Simulation summary

Crystal, Symmetry, Case, Functional, Remark, net magnetic moment μ [μB per atom]
Ru-Ir-Co compound Ru5Ir6Co, Immm, -, optPBE-vdW, -, 0.1
Pt-Co-Au-Zn compound Pt8CoAuZn6, Cmmm, -, OFR2, -, 0.1
Ti-Cr-Ir compound Ti2CrIr, Fm-3m, -, DFT (r2SCAN), -, 0.2
Ti-Cu-Ni-Al compound Ti4CuNiAl6, P-3m1, -, MS1, -, 0.3
Cr-Rh compound CrRh, P4/mmm, "(110) slab, d_slab = 9.2 Å", DFT-PBEsol, doubtful, 0.3
titanium vanadium silicide Ti2VSi2, P4/mbm, "(100) slab, d_slab = 6.4 Å", DFT-PBEsol, -, 0.4
Co-Pt-Ni compound CoPt2Ni2, R3m, "(11-20) slab, d_slab = 5.3 Å", DFT-PBEsol, -, 0.8
UPt3, P63/mmc, "(0001) surface, 9.9 Å film", DFT (r2SCAN), -, 0.5
lanthanum yttrium iridium oxide LaY5Ir2O14, C2/m, -, HISS, -, 0.2
CoC4N2H8O4, C2/m, "sheet, 2-layer", rVV10, -, 0.2
Fe-Co-Ni compound Fe6Co5Ni, -, "(10-10) film, film thickness ~10 Å, {211}-oriented with respect to the parent cubic axes, Pt in place of the outermost Fe", BEEF-vdW, -, 1.9
Fe4Co5, I4/mmm, "(110) surface, 11.9 Å film", DFT (LDA), -, 2.2
Tb2O3 (terbium(III) oxide), P-3m1, -, TM, -, 2.4
Pt6Ni2Al, -, "(001) film, about 8 Å thick (on the ordered crystal's own axes), with Ir for the outermost Pt", rMS-RPBEl, doubtful, 0.3
Pd-Ni compound PdNi6, R-3m, -, DFT-PBEsol, -, 0.6
NiWO4, P2/c, "(010) surface, 16.9 Å film", r2SCAN+rVV10, not the ground state, 0.3